Simulation summary

r2SCAN on r2SCAN+rVV10 geometries predicts that a C atom (bonded to 3 H and Si, and to Ti of the surface; one of 2 alike) of intact adsorbed SiMe3(NHSiMe3) on bare TiSi$_{2}$ (001) substrate (C54 phase) (θ = 0.64 nm⁻²) (remark: the thin slab distorts; the surface is metastable, as it has a lower form; a bond of the surface opens) has a Bader charge of C (ground state) of -0.84 e, a Bader charge of C (with the core hole, counting its charge) of -1.51 e, an adsorbate's gain of Bader electrons with the core hole (which overstates the charge transfer) of 0.33 and a range of the initial-state C 1s shifts over the like atoms (highest less lowest) of 0.12 eV.
transition-state theory on rev-vdW-DF2//r2SCAN+rVV10 gives MoCl5 adsorbed on a full inhibitor layer of benzenethiol (bound by PhSH → C6H5S* + ½ H2; 2.8 per nm²) on clean TiN(100) (1.78 nm² slab cell, gas phase at 10 Pa) (remark: not checked against measurements; with estimated vibrations) a log10 of the equilibrium fractional coverage by the intact molecule, ignoring reactions (400 °C) of 0.0.
ωB97M-V//PBE0-D3(BJ) predicts that the gas-phase reaction cyclo[CH(CH2CH3)CH2CH2CH2CH2CH2] → cyclo[CH(CH2CH3)CH2CH2CH2CHCH] + H2 (remark: not checked against measurements) has a reaction enthalpy at 298 K of 124.4 kJ/mol.
r2SCAN on r2SCAN+rVV10 geometries predicts that a Ru atom (bonded to 5 C, and to 2 N and 2 Al of the surface) of intact adsorbed RuCp2 on clean AlN(10$\bar{1}$0) (θ = 1.08 nm⁻²) (remark: partly dissociated, with a bond stretched by over 18%) has a Bader charge of Ru (ground state) of 0.57 e, a Bader charge of Ru (with the core hole, counting its charge) of 0.34 e and an adsorbate's gain of Bader electrons with the core hole (which overstates the charge transfer) of 0.50.
PBEsol predicts that Sn-doped wurtzite Zn$_{0.67}$Mg$_{0.33}$O with Sn on 2.08% of cation sites and charge-compensating vacancies on 2.08% of cation sites (cell and ions relaxed to zero stress, one Zn$_{30}$Mg$_{16}$SnO$_{48}$ SQS cell, single ferroelectric domain) (remark: not checked against measurements; linear only in small strains) has an elastic constant C11 of 187 GPa, an elastic constant C12 of 111 GPa, an elastic constant C13 of 95 GPa, an elastic constant C33 of 129 GPa and an elastic constant C44 of 40 GPa.
r2SCAN gives the (43$\bar{7}$1) twin boundary of WC-structured TaN (remark: a lower structure may exist) a shortest N-N distance of 2.54 Å, a shortest N-Ta distance of 1.99 Å and a shortest Ta-Ta distance of 2.74 Å.
r2SCAN-D4/SMD//B3LYP-D4 with 12 explicit outer waters gives the reaction of [VO$_{2}$(OH)$_{2}$]⁻ with HF in water to give [VO$_{2}$F(OH)]⁻ and H$_{2}$O (remark: not checked against measurements, and ωB97M-V/SMD's mean absolute error on binding constants is 1.8 log units) a log10 of the equilibrium constant at 25 °C of 2.4.
one-shot HSE06 on r2SCAN+rVV10 orbitals and geometries gives a free-standing (011) film of 8 cation layers cut from polar orthorhombic (Pca21) ZrO2 (polar axis c, 1×2 cell, with 1 × (F⁻ added on the positive face and O replaced by F on the negative face) per 76 Å² cell) (remark: not checked against measurements; it may have no barrier to the lower form; only metastable; the k-mesh can miss a band edge) an ionisation energy (polarization's positive face) of 8.06 eV, an ionisation energy (polarization's negative face) of 7.87 eV, an electron affinity (polarization's positive face) of 2.93 eV, an electron affinity (polarization's negative face) of 2.73 eV and a computed band gap (counting any surface states) of 5.14 eV.